Simulation summary

1. HfMo₂O₈ (space group P6₃/m, hexagonal): r2SCAN, with faces that a learned potential relaxed and DFT didn't E_f (5 nm NP, from slabs relaxed by MLIP, not DFT) -2.436 eV/atom
2. ordered Ba₁.₅Sr₁.₅Mn₂CrO₉ (space group P321, trigonal): r2SCAN, with faces that a learned potential relaxed and DFT didn't E_f (5 nm NP, from slabs relaxed by MLIP, not DFT) -2.498 eV/atom
3. Bi3Fe5O12 (space group Ia-3d): r2SCAN+rVV10, with faces that a learned potential relaxed and DFT didn't E_f (5 nm NP, from slabs relaxed by MLIP, not DFT) -1.472 eV/atom
4. BiHfS₃Cl (space group Pnma, orthorhombic): r2SCAN+rVV10, with faces that a learned potential relaxed and DFT didn't E_f (5 nm NP, from slabs relaxed by MLIP, not DFT) -1.203 eV/atom
5. brookite TiO2 (space group Pbca), face: (0 0 1): r2SCAN, with faces that a learned potential relaxed and DFT didn't E_f (5 nm NP, from slabs relaxed by MLIP, not DFT) -3.222 eV/atom
6. ZnGa₂GeAs₄ (space group P4̄2c, tetragonal): r2SCAN+rVV10, with faces that a learned potential relaxed and DFT didn't E_f (5 nm NP, from slabs relaxed by MLIP, not DFT) -0.155 eV/atom
7. LaCu₂AlSe₄ (space group P3₁21, trigonal): r2SCAN, with faces that a learned potential relaxed and DFT didn't E_f (5 nm NP, from slabs relaxed by MLIP, not DFT) -0.989 eV/atom
8. PbS (space group P2₁/c, monoclinic): r2SCAN+rVV10, with faces that a learned potential relaxed and DFT didn't E_f (5 nm NP, from slabs relaxed by MLIP, not DFT) -0.556 eV/atom
9. ordered Rb₁.₅Li₁.₅FeF₆ (space group Ia3̄d, cubic): r2SCAN+U, with faces that a learned potential relaxed and DFT didn't E_f (5 nm NP, from slabs relaxed by MLIP, not DFT) -2.879 eV/atom
10. Ca₃MoO₆ (space group R3̄, rhombohedral): r2SCAN+U, with faces that a learned potential relaxed and DFT didn't E_f (5 nm NP, from slabs relaxed by MLIP, not DFT) -2.800 eV/atom
11. Ba₂ZnMoO₆ (space group Fm3̄m, cubic): r2SCAN, with faces that a learned potential relaxed and DFT didn't E_f (5 nm NP, from slabs relaxed by MLIP, not DFT) -2.479 eV/atom
12. Mg4IrGeB2 (space group I4/mcm), face: (0 0 1): r2SCAN, with faces that a learned potential relaxed and DFT didn't E_f (5 nm NP, from slabs relaxed by MLIP, not DFT) -0.078 eV/atom
13. Cd₂GaTaN₄ (space group I4̄2m, tetragonal), face: (0 0 1): r2SCAN, with faces that a learned potential relaxed and DFT didn't E_f (5 nm NP, from slabs relaxed by MLIP, not DFT) -0.211 eV/atom
14. FeOF (space group Pnma, orthorhombic): r2SCAN+U, with faces that a learned potential relaxed and DFT didn't E_f (5 nm NP, from slabs relaxed by MLIP, not DFT) -2.009 eV/atom
15. Na₂Zn₁₁S₁₂ (space group P4̄m2, tetragonal): r2SCAN, with faces that a learned potential relaxed and DFT didn't E_f (5 nm NP, from slabs relaxed by MLIP, not DFT) -0.916 eV/atom
16. Gd₃Al₅O₁₂ (space group Ia3̄d, cubic): r2SCAN, with faces that a learned potential relaxed and DFT didn't E_f (5 nm NP, from slabs relaxed by MLIP, not DFT) -3.346 eV/atom
17. CrMo₇S₁₄ (space group R3, rhombohedral): r2SCAN+rVV10, with faces that a learned potential relaxed and DFT didn't E_f (5 nm NP, from slabs relaxed by MLIP, not DFT) -0.762 eV/atom
18. CsPt₅IrTe₂S₁₀ (space group P2/m, monoclinic): r2SCAN+rVV10, with faces that a learned potential relaxed and DFT didn't E_f (5 nm NP, from slabs relaxed by MLIP, not DFT) -0.406 eV/atom
19. Cu₃Ta₇O₁₉ (space group P6₃/m, hexagonal): PBEsol, with faces that a learned potential relaxed and DFT didn't E_f (5 nm NP, from slabs relaxed by MLIP, not DFT) -2.348 eV/atom
20. RuB (space group P6̄m2, hexagonal), face: (0 0 1): PBEsol, with faces that a learned potential relaxed and DFT didn't E_f (5 nm NP, from slabs relaxed by MLIP, not DFT) -0.088 eV/atom
21. Li₃Zr₆O₂ (space group P3̄m1, trigonal): r2SCAN, with faces that a learned potential relaxed and DFT didn't E_f (5 nm NP, from slabs relaxed by MLIP, not DFT) -0.853 eV/atom
22. Sc2Zr6Ga3C4Cl (space group P-6m2): r2SCAN, with faces that a learned potential relaxed and DFT didn't E_f (5 nm NP, from slabs relaxed by MLIP, not DFT) -0.757 eV/atom
23. Na₃Mo₃Sb₂As (space group P2₁/m, monoclinic): HSEsol, with faces that a learned potential relaxed and DFT didn't E_f (5 nm NP, from slabs relaxed by MLIP, not DFT) -0.182 eV/atom
24. InMo₂O₄ (space group P1̄, triclinic): r2SCAN+rVV10, with faces that a learned potential relaxed and DFT didn't E_f (5 nm NP, from slabs relaxed by MLIP, not DFT) -1.682 eV/atom
25. Rb₃LaIrO₆ (space group R3̄c, rhombohedral): PBEsol, with faces that a learned potential relaxed and DFT didn't E_f (5 nm NP, from slabs relaxed by MLIP, not DFT) -1.641 eV/atom
26. KBa₂HfTaO₇ (space group P4/mmm, tetragonal): r2SCAN, with faces that a learned potential relaxed and DFT didn't E_f (5 nm NP, from slabs relaxed by MLIP, not DFT) -3.123 eV/atom
27. CsInAs (space group Immm, orthorhombic): r2SCAN+rVV10, with faces that a learned potential relaxed and DFT didn't E_f (5 nm NP, from slabs relaxed by MLIP, not DFT) -0.371 eV/atom
28. Mn₄AlBi₄ (space group I4/m, tetragonal): r2SCAN, with faces that a learned potential relaxed and DFT didn't E_f (5 nm NP, from slabs relaxed by MLIP, not DFT) 0.097 eV/atom
29. CdS (space group Imm2, orthorhombic): r2SCAN+rVV10, with faces that a learned potential relaxed and DFT didn't E_f (5 nm NP, from slabs relaxed by MLIP, not DFT) -0.581 eV/atom
30. Zr₂V₂O (space group Fd3̄m, cubic): PBEsol, with faces that a learned potential relaxed and DFT didn't E_f (5 nm NP, from slabs relaxed by MLIP, not DFT) -0.863 eV/atom
31. CaCuSb (space group P4/nmm, tetragonal): PBEsol, with faces that a learned potential relaxed and DFT didn't E_f (5 nm NP, from slabs relaxed by MLIP, not DFT) -0.518 eV/atom
32. KNa₂PO₄ (space group I4̄2m, tetragonal): r2SCAN, with faces that a learned potential relaxed and DFT didn't E_f (5 nm NP, from slabs relaxed by MLIP, not DFT) -2.317 eV/atom